Calculations on the (001) surface of pyrite-type GeN2 (Pa-3) (d_slab = 9.4 Å) with DFT-HSE06 yield a mean distance to the nearest neighbour of 1.613 Å, a distance between the film's outermost nuclei of 7.909 Å and a shortest distance between two atoms of 1.433 Å.